transition-state theory on CCSD(T)//PBE0-D3(BJ) predicts that the gas-phase reaction TiCp2Me2 + H2O → TiCp2Me(OH) + CH4 (remark: not checked against measurements; the barrier from the reactants' complex may be much higher) has a log10(k_obs/s⁻¹) under pseudo-first-order conditions, 100 Pa co-reactant, 200 °C of -7.3, a log10(k_obs/s⁻¹) under pseudo-first-order conditions, 100 Pa co-reactant, 300 °C of -5.8 and a log10(k_obs/s⁻¹) under pseudo-first-order conditions, 100 Pa co-reactant, 400 °C of -4.6.

transition-state theory on r²SCAN+rVV10 gives a single Ir adatom on Ir(111) with Ga in a quarter of its top layer (remark: not checked against measurements; the added element's arrangement is assumed; the prefactor is assumed, and may be tenfold off) an exchange rate per path with a surface atom at 25 °C of 510 s⁻¹, an exchange rate per path with a surface atom at 100 °C of 47000 s⁻¹, an exchange rate per path with a surface atom at 250 °C of 8.1e+06 s⁻¹ and an exchange rate per path with a surface atom at 400 °C of 1.4e+08 s⁻¹.

rev-vdW-DF2//r²SCAN+rVV10 predicts that the reaction O-H* + MoO2Br2 → O-MoO2Br* + HBr at a full inhibitor layer of aniline (bound by aniline + OH* → C6H6N* + H2O; 4.5 per nm²) on amorphous Al2O3 surface with an OH density of 7.2 nm⁻² (in-plane cell area 1.11 nm²) (remark: not checked against measurements; one patch of a glass that a learned potential made; the slab has a lower form) has an overall energy change of reaction from isolated reactants to isolated products of 0.83 eV.

scalar-relativistic CCSD(T) gives the Be–Rb pair (neutral atoms, isolated) (lowest state found, E(AB) − E(A) − E(B)) (remark: not checked against measurements) a V(r = 2.4 Å) of 1.195 eV, a V(r = 2.6 Å) of 0.763 eV, a V(r = 2.8 Å) of 0.379 eV and a V(r = 3 Å) of 0.151 eV.

DFT (PBEsol) gives In,Nb-codoped polar orthorhombic HfO2 (Pca2₁) with 12.5% In and 12.5% Nb on the cation sites (mechanically free, single Hf24In4Nb4O64 SQS, monodomain, long axis as 1, polarization as 3, sign of P taken from the fluorite reference) (remark: not checked against measurements) a piezoelectric coefficient d33 of -2.2 pm/V, a piezoelectric coefficient d31 of -6.1 pm/V, a piezoelectric coefficient d32 of -1.5 pm/V, a piezoelectric coefficient d15 of -4.5 pm/V, a piezoelectric coefficient d24 of 8.4 pm/V and an effective d33,f of a film clamped by its substrate, along c of -4.26 pm/V.

r²SCAN+rVV10 predicts that a short-circuited SrMoO3(001)/wurtzite Al0.67Sc0.33N(0001)/SrMoO3(001) capacitor with MoO2-terminated electrodes (8 cation planes thick, ordered alloy with zigzag chains of the rarer cation, cubic perovskite SrMoO3 strained to fit the film, single domain, polarity named as it started, planes counted from the interface that the polarization points away from) (remark: not checked against measurements; the film didn't stay uniform, so its phase and any polarization are only the starting ones; an electrode reconstructed; an interface reacted) has a mean net Bader charge on the cations of cation layer 1 of 2.24 e, a mean net Bader charge on the cations of cation layer 2 of 2.23 e, a mean net Bader charge on the cations of cation layer 3 of 2.22 e, a mean net Bader charge on the cations of cation layer 4 of 2.23 e, a mean net Bader charge on the cations of cation layer 5 of 2.23 e and a mean net Bader charge on the cations of cation layer 6 of 2.22 e.

ωB97M-V//ωB97X-D3(BJ) gives the gas-phase dissociation Ge(SMe)4⁺ → Ge(SMe)3⁺ + SMe (remark: not checked against measurements) a fragmentation energy at 0 K of 1.14 eV.

transition-state theory on ωB97M(2)//PBE0-D3(BJ) predicts that the gas-phase reaction Si(OH)(OtBu)3 → Si(OH)2(OtBu)2 + Me2C=CH2 (remark: not checked against measurements) has a log10 k∞ (s⁻¹) at 200 °C of -12.2, a log10 k∞ (s⁻¹) at 300 °C of -7.7 and a log10 k∞ (s⁻¹) at 400 °C of -4.4.

DFT (r2SCAN) predicts that an O atom (neighbours Ga at 1.88 Å (which has 5 O), Zn at 2.08 Å (5 O), In at 2.09 Å (5 O), Zn at 2.19 Å (5 O); 3.2 Å from the defect) at an O vacancy holding one H (charge +1; as H on metal; the missing O was bonded to 3 In; nearest metals In at 2.1 Å, In at 2.2 Å, In at 2.6 Å, Zn at 3.3 Å and Zn at 3.5 Å) in amorphous InGaZnO_x (In/Ga/Zn molar ratio 3/1/2) (remark: not checked against measurements; a learned potential made the glass; without the cell's charged background, about 0.2 eV higher per unit of positive charge; with the core hole its sign may differ) has an initial-state O 1s core-level binding energy shift relative to the O average in the defect-free film of 0.15 eV and an initial-state O 1s core-level shift (CLS) from the same atom's binding energy in the pristine structure of -0.25 eV.

HSE06 ΔSCF on r²SCAN+rVV10 geometries gives an In atom (bonded to 2 Si of the surface) of reacted InCl3 (split into In (on Si) and 3 × Cl (on Si)) on bare Si(100), with buckled dimers (p(2×2)) (coverage 0.85 per nm²) (remark: not checked against measurements; other products may be lower; less sure, as electrons probably drifted into a level that the hole pulls down) a shift in In 3d5/2 core ionisation energy relative to indium attached to 3 Cl in InCl3 gas of -3.40 eV.

LAK on r²SCAN geometries gives an O atom (bonded to 2 In, 1 Ga and 1 Zn; to 1 In, 1 Ga and 1 Zn without the defect; 3.61 Å from the defect) at interstitial H (charge +1; as a hydroxyl; nearest metals Zn at 2.5 Å, Zn at 2.5 Å, In at 2.6 Å, In at 2.8 Å and In at 3.1 Å) in amorphous-phase InGaZnO4 (remark: such values missed their lab check; a learned potential made the glass; includes a lasting rearrangement of the glass) a ¹⁷O NMR quadrupolar coupling parameter C_Q of 2.57 MHz.

r²SCAN+rVV10 gives a slab model of the orthorhombic Pca21 HfO2 (101) surface (free-standing, 8 cation layers) (c as the polar axis, uptake of 3 NH3 per surface in a 36 Å² cell) (remark: not checked against measurements; it may have no barrier to the lower form; only metastable) a bulk-referenced out-of-plane strain between cation planes 7 and 8 (labeled from the face with positive bound polarization charge) of -5.7 %.

hybrid DFT (HSE06) predicts that a vanadium-on-Si substitution in 3C-carborundum in F-43m, #216 (remark: a lower state may be missing; this method missed its lab check on levels) has an emission FWHM at 300 K for hole capture in charge state 0 of 0.43 eV.

ωB97M-V/SMD//B3LYP-D4 predicts that the aqueous cleavage of the Si-H bond of Si(GeH3)2F-H (a cluster model of SiGe) by OH⁻ (3 further explicit waters, etchant at 1 mol/L, associative path) (remark: this method missed its lab check) has an Eel(reactant complex) − Eel(separated reactants) of -26.1 kJ mol⁻¹, a ΔE_elec of TS1 (Si–O formation, 2 H transfers) vs. separated reactants of -25.4 kJ mol⁻¹, an E_elec rel. to isolated reactants (INT, adduct) of -100.4 kJ mol⁻¹, an electronic energy of the second transition state relative to the separated reactants (Si-H breaks and 2 H transfers) of -23.5 kJ/mol and an electronic energy of the exit-channel complex relative to the separated-reactant asymptote of -138.1 kJ mol⁻¹.

r²SCAN-D4//ωB97X-D3(BJ) gives the splitting of a free SiFI3 molecule into neutral SiI3 and F fragments (remark: not checked against measurements) a BDE at 0 K of 5.97 eV.

unimolecular rate theory on CCSD(T)//PBE0-D3(BJ) gives gaseous CH3CH(CH3)NCCH2 (10 Pa in 100 Pa of N2) (remark: the same calculation in ωB97M-V missed its lab check on main-group rates; faster routes may be missing) an upper bound on the total one-step unimolecular decomposition rate constant, as log10(k/s⁻¹), at 100 °C of -11.2, an upper bound on the total one-step unimolecular decomposition rate constant, as log10(k/s⁻¹), at 200 °C of -4.7, an upper bound on the total one-step unimolecular decomposition rate constant, as log10(k/s⁻¹), at 300 °C of -0.7, an upper bound on the total one-step unimolecular decomposition rate constant, as log10(k/s⁻¹), at 400 °C of 1.7 and a lower bound on the temperature at which the total one-step unimolecular decomposition rate reaches 0.01 s⁻¹ of 265 °C.

r²SCAN with semicore states predicts that an O atom (bonded to 1 In, 1 Ga and 1 Zn at 1.91 to 2.07 Å) in amorphous In-Ga-Zn oxide (In:Ga:Zn = 2:1:2) (defect-free, quenched sample 1) (remark: such values missed their lab check; a learned potential made the glass) has a ¹⁷O NMR quadrupolar coupling parameter C_Q of 5.49 MHz.

DFT (PBEsol) gives the bcc Nb Σ3[1-10](11-1)/(-1-15) ATGB (remark: not checked against measurements; the work of separation may be too high) a work of separation of 4.81 J m-2.

HSE06-D3(BJ)//r²SCAN+rVV10 predicts that the reaction N-H* + SiH3Me → N-SiH2Me* + H2 (SiH3Me = methylsilane) on amorphous Si3N4 film surface with NH2 and NH site densities of 4.3 and 4.3 nm⁻², respectively (in-plane cell area 1.16 nm²) (remark: r2SCAN+rVV10 missed its lab check on barriers; its edge-sharing tetrahedra may be unusually reactive; one patch of a glass that a learned potential made; the slab has a lower form) has an energy barrier with respect to the adsorbed state of 1.42 eV and an apparent barrier (transition state vs. separated reactants) of 0.90 eV.

r²SCAN ΔSCF on r²SCAN+rVV10 geometries gives a surface Zr atom (bonded to 6 O, and to O of the adsorbate; 1.6 Å below the adsorbate-free surface's top heavy atom; one of 2 alike) beside intact adsorbed hexafluoroacetylacetone (enol) on hydroxylated monoclinic ZrO2(-111), with 4.5 bridging OH per nm² (coverage 0.75 per nm²) (remark: its lab check passed, but had no case like this; its calibration, in a metal, may not carry over; at best metastable, as a reacted form is lower; a bond of the surface opens; less sure for a transition metal in a compound) a Zr 3d5/2 binding energy (referenced to the vacuum level of the adsorbate-free surface, calibrated to one measured line) of 185.91 eV.

DFT (LDA) predicts that cation-deficient rocksalt Al0.75Sc0.25N with 6.25% Si and 2.08% compensating vacancies on the cation sublattice (relaxed lattice parameters and positions (zero stress), one Al32Sc12Si3N48 SQS, no configurational averaging) (remark: not checked against measurements) has a unit-cell parameter a of 4.128 Å.

RPBE on rescaled r²SCAN geometries predicts that the Cu-In complex formed by replacing two Ag atoms with one Cu and one In in metallic silver (Ag) in Fm-3m, #225 (4.13 Å pair in a 108-site cell, parent sites 4.11 Å apart, 4 host atoms common to both first shells) (remark: the same calculation in r2SCAN missed its lab check on indium's pairs in Cu and Ag) has an E_bind (> 0 attractive, < 0 repulsive) of -0.006 eV.

transition-state theory on r²SCAN+rVV10 predicts that the reaction MoO2Cl2 → MoO2Cl* + Cl* at a full inhibitor layer of 3-hexyne (bound by hexyne → C6H9* + ½ H2; 3.2 per nm²) on bare Ru(0001) slab (1.57 nm² surface unit cell, gas-phase pressure of 10 Pa) (remark: not checked against measurements; no saddle was found; the product can fall back, so it assumes a further step that takes 1 s; the products lie above the transition state; with estimated vibrations) has a lg(r_net / s⁻¹) per site, competing pathways excluded, T = 250 °C of -13.8, a lg(r_net / s⁻¹) per site, competing pathways excluded, T = 400 °C of -13.7 and a lg(r_net / s⁻¹) per site, competing pathways excluded, T = 550 °C of -13.7.

RPBE//rev-vdW-DF2 predicts that CH3CH* + O* → CH3C* + OH* on Mo(111) has a barrier height from the separately adsorbed reactants of 0.82 eV.